Calculated properties

Calculations on a polar o-phase (Pca21) Hf0.5Zr0.5O2 (111) film with 5 layers of metal ions and vacuum on both sides (polarization along c, alternating Hf/Zr cation planes, 45 Å² surface cell with 4 O added per face in a peroxo configuration) with LDA on r²SCAN+rVV10 geometries (remark: not checked against measurements; includes the effect of the field from its faces' net charge) yield a surface excess energy per unit area relative to the parent crystal and gaseous O2 at 0 K, averaged over both sides of 1.635 J/m^2, a relative energy (references: bulk monoclinic P21/c and free O2, 0 K) of 506.4 meV per cation and a reaction energy per O added to the bare film as a peroxide from O2 (negative if favourable) of 0.031 eV. With r²SCAN on r²SCAN+rVV10 geometries, we obtain for a polar o-phase (Pca21) ZrO2 (011) film with 12 layers of metal ions and vacuum on both sides (polar axis ∥ c, adsorbate-free) (remark: not checked against measurements; includes the effect of the field from its faces' net charge; it may have no barrier to the lower form; only metastable) a surface excess energy per unit area relative to the parent crystal, averaged over both sides of 1.902 J/m^2 and an energy with respect to the bulk monoclinic (P21/c) phase of 424.2 meV per cation.